Calculated properties

zinc-blende CdS (F-43m), interstitial O; HSE06 hybrid DFT (remark: a lower state may be missing; this method missed its lab check); highest stable charge state 1 e; lowest thermodynamically stable charge state 0.00 e
CH$_3$CH$_2$OH + Cl → CH$_3$CH$_2$O + HCl reaction with all species adsorbed on Mo(110); optB88-vdW//rev-vdW-DF2 (remark: not checked against measurements); reaction energy at infinite separation of the adsorbed species 0.84 eV
zinc blende AlN doped with Si on 18.8% of cation sites, charge-compensated by cation vacancies on 6.25% of cation sites, cell and ions relaxed to zero stress, single Al$_{36}$Si$_9$N$_{48}$ SQS cell; r²SCAN+rVV10; effective coordination of Al atoms 3.9; average bond distance of Al to its bonded neighbors 1.881 angstrom; effective coordination of Si atoms 3.8; average bond distance of Si to its bonded neighbors 1.754 angstrom; effective coordination of N atoms 3.6; average bond distance of N to its bonded neighbors 1.848 angstrom
gas-phase dissociative ionization e⁻ + ZnMe(NSi2H6) → ZnMe⁺ + NSi2H6 + 2 e⁻; r²SCAN-D4//ωB97X-D3(BJ) (remark: not checked against measurements); thermodynamic energy threshold E$_{thr}$ at 0 K 11.31 eV
β-Ga2O3 (C2/m), vacancy of O, on the O site with 3 Ga neighbours at a mean 1.91 Å, net spin 1 μB at charge +1 and 0 μB at charge 0, in a metastable form at charge 0; DD-r²SCAN (remark: one charge is never the lowest (negative U); such values missed their lab check); emission FWHM at 0 K for electron capture in charge state +1 0.47 eV
gas-phase reaction NbF5 + H2 → NbHF4 + HF; ωB97M-V//PBE0-D3(BJ) (remark: not checked against measurements; the saddle lies below the separated products); one-step barrier height in enthalpy at 298 K with respect to the free reactants 150.1 kJ/mol; single-step Gibbs energy of the transition state relative to separated reactants at 298 K and 1 bar 183 kJ/mol; single-step Gibbs energy of the transition state relative to separated reactants at 500 K and 1 bar 206 kJ/mol; single-step Gibbs energy of the transition state relative to separated reactants at 700 K and 1 bar 230 kJ/mol
a-InGaZnO (In:Ga:Zn = 5:1:6), O atom (bonded to 3 In and 2 Zn; 2.49 Å from the defect) at interstitial H (charge +1; as a hydroxyl; nearest metals Zn at 2.2 Å, Zn at 2.5 Å, In at 2.6 Å, In at 2.7 Å and Ga at 2.9 Å); HSE06 on r²SCAN geometries (remark: such values missed their lab check; a learned potential made the glass); C_Q(¹⁷O) -1.77 MHz
Cu substituting for Sc at the Σ3 (112)[1-10] symmetric tilt grain boundary in L12 Al3Sc, one solute atom per 1.64 nm²; r2SCAN meta-GGA (remark: not checked against measurements; the host has moments that may be an artifact; the cut leaves faces that lie above the crystal's plain ones); Δ(2γ_int) per solute atom in the Rice-Wang model, solute at its most stable site on either fracture surface (negative = embrittling) -0.92 eV; solute-induced change in work of separation, with the solute at its most stable site on either fracture surface -0.09 J m-2; free surface segregation energy E$_{seg}$ (bulk Al$_3$Sc substitutional reference, solute in its lowest-energy site on either fracture surface, exothermic negative) -2.41 eV
α-quartz SiO$_2$(0001) (9.7 geminal silanols per nm²) with adsorbed H$_2$, not dissociated, surface concentration 0.70E14 cm-2; ωB97M-V//r²SCAN+rVV10 (remark: the same calculation in r2SCAN+rVV10 missed its lab check); adsorbate binding energy E$_b$ (more negative = stronger binding) -0.08 eV
dipolar dissociation (DD) channel e⁻ + SiH$_3$O → O⁻ + [SiH$_3$]⁺ + e⁻ (gas phase), parent molecule: siloxy radical; B2GP-PLYP-D3(BJ)//ωB97X-D3(BJ) (remark: not checked against measurements); thermodynamic energy threshold E$_{thr}$ at 0 K 11.14 eV
diamond (C), substitutional Ni impurity, spin magnetic moments of 0 and 1 μB in charge states +2 and +1, respectively; HISS (remark: such values missed their lab check); vertical optical emission energy, conduction band to defect, charge +2 before capture 5.43 eV; vertical electron photoionization energy of the defect in charge state +1 5.97 eV; vertical optical ionization energy, hole to the valence band, initial charge state +2 0.59 eV
bare α-Al2O3(0001), ordered monolayer of the sulfonic acid C10H5F17O3S (R-SO3H → RSO3* + H*, R = 1H,1H,2H,2H-perfluorodecyl, H* on a surface anion), 2.56 molecules per nm², 1 per cell; BEEF-vdW on rev-vdW-DF2 geometries (remark: this kind of calculation missed its lab check; such changes were mostly too negative); Φ$_{coated}$ − Φ$_{uncoated}$ (step in E$_{vac}$ at zero band bending) 0.28 eV
Ga-Zn-O in the amorphous phase (Ga:Zn at. ratio 5:1), O atom (bonded to 3 Ga at 1.88 to 1.92 Å), pristine structure from quench run 2; LAK on r²SCAN geometries (remark: such values missed their lab check; a learned potential made the glass); C_Q(¹⁷O) 4.85 MHz
amorphous-phase InGaZnO$_4$, 24 Ga atoms, pristine structure from quench run 5; r²SCAN with semicore states (remark: such values missed their lab check; a learned potential made the glass); mean absolute C_Q(⁷¹Ga) (all sites) 18.2 MHz; average absolute nuclear quadrupole coupling constant (C_Q) of ⁷¹Ga for the 18 sites with 4-fold oxygen coordination 18.0 MHz; average absolute nuclear quadrupole coupling constant (C_Q) of ⁷¹Ga for the 5 sites with 5-fold oxygen coordination 20.5 MHz
TiSi$_2$(131) surface step SiCl$_2$I(ad) → SiCl$_2$(ad) + I(ad) (Strukturbericht C54, Si/Ti-terminated, cell edges a < b < c); harmonic transition-state theory on RPBE//rev-vdW-DF2; log10(k$_f$/s⁻¹) at 200 °C 7.6; log10(k$_f$/s⁻¹) at 300 °C 8.4; log10(k$_f$/s⁻¹) at 400 °C 9.1; log10 of the backward rate constant in site⁻¹ s⁻¹ at 300 °C and unit coverages 0.3
aqueous-phase [TiF$_3$(OH)$_2$]−, five-coordinate TBP, S = 0; B3LYP-D4/C-PCM with no outer waters; d$_{min}$(Ti–F) 1.842 angstrom; greatest distance from Ti to a bonded F atom 1.873 angstrom; Ti–O$_{OH}$ distance 1.854 angstrom